{"compound": "Mo₃TiSe₃Te₅", "space_group": "P1", "system": "S dopant on a Se site (next to 1 Mo and 2 Ti), 1 in every 6 substituted", "method": "r²SCAN", "N(E) within ~0.4 eV of E_F [states/eV per atom]": 0.422}
{"compound": "Co₂MnGe", "space_group": "Fm3̄m", "system": "Pt dopant on a Mn site, 1 in every 8 substituted", "method": "optB86b-vdW", "remark": "doubtful: the average over energy may be far from the value at the Fermi level itself, and can even change the other way", "N(E) within ~0.4 eV of E_F [states/eV per atom]": 0.495, "near-E_F spin polarization [%]": 19.49}
{"compound": "AlNiPdHf", "space_group": "P6₃mc", "system": "neutral Pd-on-Hf antisite defect, simulation box of 32 atoms", "method": "GGA-PBEsol", "N(E) within ~0.4 eV of E_F [states/eV per atom]": 0.565}
{"compound": "In₂Cu₉Mg", "space_group": "C2/m", "method": "HSE06", "N(E) within ~0.4 eV of E_F [states/eV per atom]": 0.299}
{"compound": "Zr₃CaN₄", "space_group": "P6₃/mmc", "method": "HSE06", "N(E) within ~0.4 eV of E_F [states/eV per atom]": 0.213}
{"compound": "La₄P₃F", "space_group": "Cmmm", "system": "S dopant on a P site (site 2 of 2), 1 in every 12 substituted", "method": "GGA-PBEsol", "N(E) within ~0.4 eV of E_F [states/eV per atom]": 0.430}
{"compound": "SrPd4Al8", "space_group": "C2/m", "system": "Pt substituting for Pd, 1 in 8", "method": "GGA-PBEsol", "N(E) within ~0.4 eV of E_F [states/eV per atom]": 0.292}
{"compound": "NiNbBaAs₂", "space_group": "I4̄m2", "system": "Sb dopant on an As site, 1 in every 10 substituted", "method": "r²SCAN", "N(E) within ~0.4 eV of E_F [states/eV per atom]": 0.661}
{"compound": "Au₂Nb₃", "space_group": "I4/mmm", "method": "HISS", "N(E) within ~0.4 eV of E_F [states/eV per atom]": 0.468}
{"compound": "Al₃Zn₄CuLa₂", "space_group": "P4̄m2", "system": "neutral Al-on-La antisite defect, simulation box of 30 atoms", "method": "r²SCAN+SOC", "N(E) within ~0.4 eV of E_F [states/eV per atom]": 0.404}
{"compound": "Heusler Co2MnGa", "space_group": "Fm-3m", "method": "r²SCAN", "N(E) within ~0.4 eV of E_F [states/eV per atom]": 0.790, "near-E_F spin polarization [%]": 7.54, "maximum atom-resolved spin moment [Bohr magnetons]": 2.947, "measured": "ordered moment 3 μB (L21, for Mn)"}
{"compound": "AlZn₈Mg₃", "space_group": "Cm", "method": "LDA", "N(E) within ~0.4 eV of E_F [states/eV per atom]": 0.284}
{"compound": "MoN", "space_group": "P31c", "system": "Zn dopant on a Mo site (site 1 of 2), 1 in every 24 substituted", "method": "HSE03", "N(E) within ~0.4 eV of E_F [states/eV per atom]": 0.299}
{"compound": "Ga₂MoTa₃C₂", "space_group": "P3m1", "system": "Li dopant on a Ga site (next to 6 Ga and 6 Ta), 1 in every 8 substituted", "method": "HSE06", "N(E) within ~0.4 eV of E_F [states/eV per atom]": 0.315}
{"compound": "TaNbCu3Al3", "space_group": "P4mm", "system": "Au substituting for Cu (next to 2 Al, 6 Cu, 2 Nb and 2 Ta), 1 in 12", "method": "HSE06", "N(E) within ~0.4 eV of E_F [states/eV per atom]": 0.402}
{"compound": "Y5SnTe4", "space_group": "I4/m", "method": "GGA-PBEsol", "N(E) within ~0.4 eV of E_F [states/eV per atom]": 0.459}